crystal & space group & system & functional & remark & result \\
\hline
CdMg$_3$O$_4$ & #215 & - & r²SCAN & - & hole effective mass m$_h$* harmonically averaged over directions 1.506 m_0 \\
Al$_3$NiW$_2$ & #166 & -4.5% strain along the [0001] axis, no transverse cell relaxation & EAM (force field) & doubtful: it relaxed to a cell whose proportions differ from the given one's by over 8% & softest optical mode frequency at q = 0 (negative if unstable) 52.83 1/cm \\
Ta5W & P4/mmm & - & PBEsol & - & mean atomic volume 17 Å³ per atom \\
SrCaTiPtO6 & I-4 & - & PBEsol & doubtful & mean electronic dielectric constant ε$_∞$ 7.239; long-wavelength refractive index n$_∞$ averaged over polarisation directions 2.691 \\
Ti4C2PSe & P-6m2 & - & vdW-DF3-opt2 & - & mean atomic volume 13 Å³ per atom \\
ScZrV2P2 & I4mm & - & HSE06 & - & mean atomic volume 15 Å³ per atom \\
Cd$_3$Ni$_2$ & #164 & - & PBEsol & - & second-order elastic constant C$_{33}$ 185.2 GPa; second-order elastic constant C$_{44}$ 28.54 GPa; polycrystalline Poisson's ratio ν (Hill average) 0.380; polycrystalline longitudinal sound velocity 3.916 km/s; transverse sound velocity v$_t$ of the polycrystalline aggregate 1.722 km/s; Debye temperature from elastic constants 225.8 K \\
Sr2MnHgO2Se2 & Cm & - & N12 & - & magnetization M 0.0 μB per atom \\
Cd$_3$HfMg$_3$O$_8$ & #12 & - & r²SCAN & - & E$_f$ -2.3 eV/atom \\
CInMo$_2$ & #160 & - & AM05 & - & mean atomic volume 14 Å³ per atom \\
Be$_3$S$_2$SnTe$_2$ & #156 & P = 6 GPa & PET-OMat-S (machine-learned potential) & without LO-TO splitting & top zone-centre optical mode 701 1/cm \\
In$_3$Ru & #136 & +2.4% uniaxial deformation along [110] & HISS & - & theoretical direct band gap 1.113 eV; strain-induced change in total energy 5.775 meV/atom; tension-positive uniaxial stress 3.465 GPa \\